## C on Si's site with added H near the interface of nitrided SiO2 on the polar faces of 4H-SiC, 3.2 Å into the 4H-SiC from interface 1 (4H-SiC Si face (0001), SiO2 nitrided)
TASK results
remark: one site in one model; shallow levels aren't counted; the passivant doesn't stay bonded at the defect
trap charge state in equilibrium with EF at Ev of 4H-SiC: 1 e
thermodynamically stable charge state with the Fermi level at the 4H-SiC CBM: -1 e